Computed values

Within scalar-relativistic Hartree-Fock, an isolated neutral Ag–W atom pair (lowest-energy state found, with respect to the isolated atoms) (remark: not checked against measurements) is found to have an energy relative to the separated atoms at R = 0.4 Å of 7808.4 eV, an energy relative to the separated atoms at R = 0.45 Å of 5390.6 eV, an energy relative to the separated atoms at R = 0.5 Å of 3811.9 eV, an energy relative to the separated atoms at R = 0.6 Å of 2058.8 eV, an energy relative to the separated atoms at R = 0.7 Å of 1180.0 eV and an energy relative to the separated atoms at R = 0.8 Å of 689.7 eV. a pair of neutral Mo atoms in vacuum (lowest-energy state found, with respect to the isolated atoms) was studied in scalar-relativistic PBE0 (remark: not checked against measurements), where its energy relative to the separated atoms at R = 0.7 Å equals 859.9 eV, its energy relative to the separated atoms at R = 0.8 Å equals 514.4 eV, its energy relative to the separated atoms at R = 0.9 Å equals 302.2 eV, its energy relative to the separated atoms at R = 1 Å equals 177.2 eV, its energy relative to the separated atoms at R = 1.1 Å equals 103.8 eV and its energy relative to the separated atoms at R = 1.2 Å equals 59.98 eV. Within scalar-relativistic Hartree-Fock, an isolated neutral Be–Sc atom pair (lowest-energy state found, with respect to the isolated atoms) (remark: not checked against measurements) is found to have an energy relative to the separated atoms at R = 0.07 Å of 10730.2 eV, an energy relative to the separated atoms at R = 0.1 Å of 6357.4 eV, an energy relative to the separated atoms at R = 0.125 Å of 4486.4 eV, an energy relative to the separated atoms at R = 0.15 Å of 3333.6 eV, an energy relative to the separated atoms at R = 0.2 Å of 2018.7 eV and an energy relative to the separated atoms at R = 0.25 Å of 1300.7 eV. an isolated pair of neutral Na and Nb atoms (lowest electronic state found, relative to the separate atoms) was studied in scalar-relativistic MP2 (remark: not checked against measurements), where its energy relative to the separated atoms at R = 1.2 Å equals 38.49 eV, its energy relative to the separated atoms at R = 1.3 Å equals 25.59 eV, its energy relative to the separated atoms at R = 1.4 Å equals 17.06 eV and its energy relative to the separated atoms at R = 1.5 Å equals 11.48 eV.